Computed values

LDA on r2SCAN+rVV10 geometries run on a shorted capacitor of polar (Pca21) Hf0.5Zr0.5O2 (111) between Ru(0001) electrodes, 6 cation planes thick, ordered alloy, hcp Ru strained to fit the film, abrupt single-domain model, polarization counted from cubic fluorite, with Y in place of all the outermost cations and 1/2 O removed for each outermost cation at its top interface, at the bottom electrode (remark: the same calculation in r2SCAN+rVV10 missed its lab check; includes any change in the interface's bonding) finished: electron barrier change ΔΦ_n upon polarization switching (away from the electrode minus toward it) = -0.20 eV
PBEsol with a finer k-mesh on r2SCAN+rVV10 geometries run on a shorted capacitor of polar (Pca21) Hf0.5Zr0.5O2 (001) between W(110) electrodes, 8 cation planes thick, ordered alloy, bcc W strained to fit the film, abrupt single-domain model, polarization counted from cubic fluorite, with 1 O removed for each outermost cation at its top interface, at the top electrode (remark: the same calculation in r2SCAN+rVV10 missed its lab check; includes any change in the interface's bonding) finished: electron barrier change ΔΦ_n upon polarization switching (away from the electrode minus toward it) = 0.88 eV
LDA on r2SCAN+rVV10 geometries run on tetragonal P4mm PbTiO3(001) ferroelectric capacitor with Pt(001) electrodes under short-circuit boundary conditions, 17 cation planes thick, ending in TiO2, fcc Pt strained to fit the film, abrupt single-domain model, with Hf in place of all the outermost cations at its top interface, at the bottom electrode (remark: the same calculation in r2SCAN+rVV10 missed its lab check; a band edge may be pinned at the Fermi level; includes any change in the interface's bonding) finished: electron barrier change ΔΦ_n upon polarization switching (away from the electrode minus toward it) = 0.54 eV
TASK on r2SCAN+rVV10 geometries run on Mo/o-Hf0.5Zr0.5O2/Mo stack in short circuit ((001)-oriented Pca2_1 film, (110)-oriented metal), 6 cation planes thick, ordered alloy, bcc Mo strained to fit the film, abrupt single-domain model, polarization counted from cubic fluorite (remark: the same calculation in r2SCAN+rVV10 missed its lab check; the film is so thin that its interfaces distort its middle; includes any change in the interface's bonding) finished: electron barrier change ΔΦ_n upon polarization switching (away from the electrode minus toward it) = 0.15 eV
RPBE on r2SCAN+rVV10 geometries run on short-circuited metal-insulator-metal stack (metal: Pt(111), insulator: wurtzite Al0.67Sc0.33N(0001)), 8 cation planes thick, ordered alloy with zigzag chains of the rarer cation, fcc Pt strained to fit the film, abrupt single-domain model, with Al in place of all the outermost cations at its top interface, at the top electrode (remark: the same calculation in r2SCAN+rVV10 missed its lab check; includes any change in the interface's bonding) finished: electron barrier change ΔΦ_n upon polarization switching (away from the electrode minus toward it) = 0.04 eV